Computed values

At the BEEF-vdW on rescaled rev-vdW-DF2 geometries level, Nb_Ni in NiAl(100) (Al-terminated, site depth 4.3 Å) (remark: the same calculation in rev-vdW-DF2 missed its lab check on pure metals; the clean slab may be magnetic) shows a Nb_Ni defect formation energy (μ_Nb from solid Nb, μ_Ni from ferromagnetic bulk Ni) of 2.46 eV.